Computed values

compound	symmetry	case	theory	result
ordered In0.5Ga0.5Sb2	Pm	-	r2SCAN+rVV10	ρ 5.92 g/cm^3; energy above the lowest-energy combination of other phases 60 meV per atom; cohesive energy (E_coh) 2.89 eV per atom; total density of states (TDOS) at E_F 0.10 per eV per atom
CaMo2O6	Pnma	spin-restricted	r²SCAN	E_form -2.44 eV per atom
Y2Zn2O5	Pbcn	-	r²SCAN	ρ 5.34 g/cm^3; energy above the lowest-energy combination of other phases 85 meV per atom; cohesive energy (E_coh) 5.61 eV per atom
Rb2KI2	P3m1	(0001) surface	r2SCAN+rVV10	surface formation energy 0.15 J m-2
BaPd3Si5	C2/m	-	r²SCAN	volume 19.4 A^3/atom
Zr3N	P6322	(30-31) facet	r²SCAN	work function Φ 3.04 eV
L21 ScCo2Ge	-	-	r²SCAN	net magnetization 0.00 Bohr magnetons per atom
CuHgCl4	P21/c	-	HSE06	calculated min. direct gap 2.46 eV